Simulation summary

According to at 0 K, r²SCAN, MgGeAs2 (I-42d) has a largest clamped Pockels coefficient r of 4.88 pm/V, a clamped n³r over the permittivity along the field in the best direction of 12.77 pm/V and a largest clamped n³r of 154.3 pm/V. At the at 0 K, r²SCAN+rVV10 level, Cu2MgSiTe4 (I-42m) shows a largest clamped Pockels coefficient r of 5.83 pm/V, a largest clamped n³r of 163.9 pm/V and a clamped n³r over the permittivity along the field in the best direction of 15.36 pm/V. According to at 0 K, r²SCAN, alpha′-Ga2S3 (Cc) has a largest clamped Pockels coefficient r of 4.33 pm/V, a largest clamped n³r over the permittivity along the field of 5.03 pm/V and a clamped n³r in the best direction of 56.2 pm/V. According to at 0 K, r²SCAN, AgCdAlTe3 (Cm) has a largest clamped Pockels coefficient r of 7.77 pm/V, a largest clamped n³r over the permittivity along the field of 16.34 pm/V and a clamped n³r in the best direction of 167.1 pm/V. At the at 0 K, r²SCAN level, Mg3HgTe4 (P-43m) shows a largest clamped Pockels coefficient r of 7.42 pm/V, a largest clamped n³r over the permittivity along the field of 11.58 pm/V and a clamped n³r in the best direction of 117.4 pm/V. At the at 0 K, r²SCAN+rVV10 level, VBO4 (I-4) shows a largest clamped Pockels coefficient r of 4.20 pm/V, a clamped n³r in the best direction of 27.4 pm/V and a largest clamped n³r over the permittivity along the field of 3.66 pm/V. At the at 0 K, r²SCAN level, chalcopyrite MgSiP2 shows a largest clamped Pockels coefficient r of 2.72 pm/V, a clamped n³r over the permittivity along the field in the best direction of 5.78 pm/V and a largest clamped n³r of 58.3 pm/V. At the at 0 K, r²SCAN level, AgScSeS (P3m1) shows a largest clamped Pockels coefficient r of 2.94 pm/V, a clamped n³r over the permittivity along the field in the best direction of 3.64 pm/V and a largest clamped n³r of 65.7 pm/V.